DFT results

When a (11-20) slab of Pt$_2$ZnGe$_2$ [P-3m1, No. 164] (8.6 Å film) is calculated with LDA (remark: doubtful: it includes the strain energy of another functional's geometry), the γ$_{surf}$ is 0.99 J m-2.
When aluminum at the zinc position (Al$_\text{Zn}$) (site 1 of 2) in Ca$_2$Zn$_3$ [Immm, No. 71] (4.76% Al) is calculated with HISS, the density of states within about 0.4 eV of the Fermi energy is 0.421 states/eV per atom.
When a (11-20) slab of Ru$_2$Rh$_2$Co$_3$ [R3m, No. 160] (6.5 Å film) is calculated with r2SCAN (remark: doubtful), the magnetic moment per atom is 0.99 μB per atom.
When As substituting for Co in V3Co [Pm-3n] (1 in 8) is calculated with r2SCAN, the ΔE$_{sub}$ is -0.89 eV.
We ran HSE12 on Ru$_2$PdNiSi$_4$ [Pm, No. 6] and found that its average volume per atom is 13.2 Å3/atom.
When a thin film exposing the (100) face of Ti$_2$Nb$_3$Ru$_5$ (about 13 Å thick ({211} on the underlying cubic axes), with Al for the outermost Ru) is calculated with r2SCAN, the density of states within about 0.2 eV of the Fermi energy is 0.556 states/eV per atom.
We ran LDA on a (100) slab of WRuNi$_2$ [I-4m2, No. 119] (7.4 Å film) (remark: doubtful: it includes the strain energy of another functional's geometry) and found that its γ$_{surf}$ is 3.60 J m-2.
We ran PBEsol on sulfur at the carbon position (S$_\text{C}$) (site 2 of 5) in SiC [P3m1, No. 156] (1 in 20) (remark: doubtful: the cell, or its vacuum, may be too small for this result) and found that its ΔE$_{sub}$ is 2.18 eV.
We ran MS1 on the (110) surface of Ti3Rh2Pd [P4/mmm] (8.2 Å film) and found that its work function is 4.17 eV.
We ran HISS on indium at the gold position (In$_\text{Au}$) in Ni$_4$AuS$_8$ [F-43m, No. 216] (1 in 4) and found that its density of states within about 0.4 eV of the Fermi energy is 0.377 states/eV per atom.
We ran r2SCAN on CaMgAu$_2$ [P4/mmm, No. 123] and found that its lattice parameter a is 3.438 angstrom, its c lattice constant is 6.916 angstrom, its crystal density is 9.311 g/cm^3, its average nearest-neighbor distance is 2.923 angstrom and its minimum interatomic distance is 2.856 angstrom.
We ran LDA on a thin film exposing the (0001) face of CaAu$_3$Zn$_3$ (about 10 Å thick (on the ordered crystal's own axes), with Ba for the outermost Ca) and found that its work function is 2.78 eV.
We ran r2SCAN on bismuth at the vanadium position (Bi$_\text{V}$) (site 2 of 3) in V$_3$SnO$_8$ [P2, No. 3] (1 in 6) and found that its ΔE$_{sub}$ is 4.31 eV.
When RuCo$_4$Ni [Amm2, No. 38] is calculated with MACE-MPA-0 (machine-learned potential), the min. optical phonon freq. at Γ (imag. as negative) is 112.7 cm⁻¹.
When antimony at the tin position (Sb$_\text{Sn}$) in ZrPt$_6$Sn [P4/mmm, No. 123] (1 in 4) is calculated with r2SCAN, the lattice parameter a is 4.022 angstrom, the c lattice constant is 8.085 angstrom, the ⟨d⟩ from the doped site to its 12 NNs is 2.870 angstrom and the relative change in mean atomic volume is 0.265 %.
We ran vdW-DF3-opt2 on SiSO [I212121] (remark: doubtful: the cell and its end members may not have kept one structure) and found that its mixing energy relative to SiS$_2$ and SiO$_2$ in the I-42d structure is 95.66 meV/atom.